Simulation summary

| compound | space group | case | method | outer atoms move out from slab middle (O) [Å] |
|---|---|---|---|---|
| FeSbO4 | Cmmm | (010) surface, terminated by O over FeSbO2 | r2SCAN+U | 0.04 |